Task: estimate the r²SCAN result for Au2RuMg8 (#71).
Answer: plasma energy ħω_p 4.38 eV, root mean square (RMS) electron velocity on the Fermi surface 6.55 ×10⁵ m/s, ρλ 17.6 ×10⁻¹⁶ Ω m², ħω_p,min 2.78 eV, largest principal value of ωp 5.33 eV and ρλ product along the best axis 11.9 ×10⁻¹⁶ Ω m²